* H4NI (P4/nmm): PET-MAD-S 1.6+D3(BJ) (machine-learned potential) elastic stiffness constant C44 11.52 GPa, Hill-averaged Poisson ratio 0.285
* tetragonal Mg₄MnSTe₄ (I4̄, no. 82): PET-OMat-S+D3(BJ) (machine-learned potential) elastic stiffness constant C44 15.66 GPa, Hill-averaged Poisson ratio 0.394, aggregate compressional wave velocity VP 3.851 km/s, transverse elastic wave velocity in the polycrystal 1.611 km/s, θD from elastic constants 174.7 K